Calculated properties

Calculations on IrPd₂NiGe₄ (Pm, no. 6) with PBE yield an average volume per atom of 15.9 Å³/atom. Calculations on ordered NiGe₀.₂₅Si₀.₇₅ (Pm, no. 6) (uniaxial strain ε = +1% along [010]) with PBEsol yield a cell length a of 5.114 angstrom, a unit-cell parameter b of 3.428 angstrom, a cell length c of 5.545 angstrom, a ρ of 6.690 g/cm^3, a mean nearest-neighbor separation of 2.278 angstrom and a minimum first-shell distance around Ge of 2.323 angstrom. Calculations on TaNb₃As₂Bi₂ (Cm, no. 8) with PET-OMAD-S (machine-learned potential) yield a minimum optical phonon frequency ω_min at the Γ point (imaginary modes negative) of 79.20 cm^-1. Calculations on wurtzite CdTe (P63mc) with PBEsol yield a ρ of 5.884 g/cm^3, a mean nearest-neighbor separation of 2.801 angstrom, a cell length a of 4.569 angstrom, a cell length c of 7.495 angstrom and an average Te-site bond length (4 nearest neighbors) of 2.802 angstrom. As measured, CdTe (P63mc) has a density of 5.9 g/cm³ (wurtzite, 300 K) and a = 4.57, c = 7.47 Å (wurtzite, 298 K). Calculations on Mg₂HgZnTe₄ (Cm, no. 8) with PBE yield a reciprocal of the direction-averaged inverse hole effective mass of 0.277 m0. With LDA, we obtain for TiSn₂SSe₅ (P3m1, no. 156) a bulk modulus B_0 of 41 GPa. With PBEsol, we obtain for ordered Ta₀.₅Nb₀.₅N (P6̄m2, no. 187) (at a pressure of 3 GPa) a volumetric strain of -0.833 %. Calculations on LiNiH₂ (P4/mmm, no. 123) (at a pressure of 10 GPa) with MS2 yield an electronic DOS in a window of about ±0.2 eV centered on the Fermi energy of 0.171 states/eV per atom and an average v_F of 7.141 10⁵ m/s. Calculations on Ag₂KInF₆ (Fm3̄m, no. 225) with r2SCAN yield a ρ of 4.568 g/cm^3, a mean nearest-neighbor separation of 2.307 angstrom, a cell length a of 8.893 angstrom and an average Ag-site bond length (12 nearest neighbors) of 3.149 angstrom. With r2SCAN, we obtain for Pb3HfTi2O9 (Cmmm) (remark: doubtful) a conduction-band effective mass of 0.79 m0. With PBE, we obtain for HfSnO₄ (Cmmm, no. 65) (ε_biax = +2% in the (001) plane) an average volume per atom of 13.1 Å³/atom. With r2SCAN, we obtain for Na₃LiNb₄O₁₂ (C2, no. 5) (ε_biax = +1.5% in the (001) plane) (remark: doubtful) a reciprocal of the direction-averaged inverse hole effective mass of 2.878 m0. With RPBE, we obtain for Li2Na3Ag3Se4 (Cm) a computed smallest valence-to-conduction band gap at the same k-point of 0.540 eV. With PBEsol, we obtain for ScSi₂NbO₈ (I4̄m2, no. 119) an average volume per atom of 10.4 Å³/atom. With SevenNet-0 (machine-learned potential), we obtain for cubic double perovskite Ba₂YNbO₆ (ε_biax = -0.75% in the (110) plane) a strain-induced change in total energy of 1.357 meV per atom and a mean biaxial stress (tension positive) of -1.870 GPa. With PBE, we obtain for ordered Hf₀.₂₅Zr₀.₇₅O₂ (Amm2, no. 38) a conduction-band effective mass of 0.81 m0. With PBE, we obtain for ZnMn₂Te₄ (Fd3̄m, no. 227) an electronic DOS in a window of about ±0.4 eV centered on the Fermi energy of 0.479 states/eV per atom, a spin polarization near E_F of 41.68 % and a largest local magnetic moment (spin contribution) of 3.682 Bohr magnetons. Calculations on GeSi3 (P2/m) (-1% uniaxial strain along [100]) with PBE yield a strain-induced change in total energy of 1.248 meV per atom and a uniaxial stress σ (positive in tension) of -1.868 GPa. With r2SCAN, we obtain for Ga₃As₂Sb (I4̄m2, no. 119) a G_Hill of 40.79 GPa, a Hill-averaged Young's modulus of 101.2 GPa, an elastic stiffness constant C11 of 125.9 GPa, an elastic stiffness constant C12 of 23.21 GPa and an elastic stiffness constant C13 of 45.50 GPa. With PBE, we obtain for SnWO₅ (Pmn2₁, no. 31) a reciprocal of the direction-averaged inverse hole effective mass of 2.478 m0. With PBEsol, we obtain for hcp Pt (P63/mmc) an electronic DOS in a window of about ±0.2 eV centered on the Fermi energy of 1.880 states/eV per atom and an average v_F of 3.778 10⁵ m/s. With r2SCAN, we obtain for Nb₃Ta₃PtAl (R3, no. 146) (+2.25% biaxial strain in (0001), no Poisson relaxation) a mean nearest-neighbor separation of 2.684 angstrom, a minimum first-shell distance around Pt of 2.897 angstrom and a longest Pt bond length in the first coordination shell of 2.954 angstrom. Calculations on RhAl₂ (Fm3̄m, no. 225) with PBEsol yield a formation energy from the elements of -0.65 eV atom⁻¹. Calculations on VSnSe4 (P-3m1) (-1% uniaxial strain along [11-20]) with PBE+D3(BJ) yield a mean strain normal to the load axis of 0.305 %.